Calculated properties

rev-vdW-DF2 predicts that Zn2Hg3Mg2SbTe6 (space group No. 1) (dopants on mutually distant sites) (remark: doubtful: the cells may differ in a second way, such as a distortion that only some of them made, so their differences needn't come from the stated change) has a calculated largest eigenvalue gap in the neighborhood of the Fermi level of 0.286 eV.